Crystal; System; Functional; Remark; Shortest bond from adsorbate Cl to surface Ru [Å]
GaCl₃ on the 0.25 ML hcp-O (2×2) precovered Ru(0001) surface; coverage 0.99 per nm², intact; rev-vdW-DF2; at best metastable, as a reacted form is lower in r2SCAN+rVV10; 2.47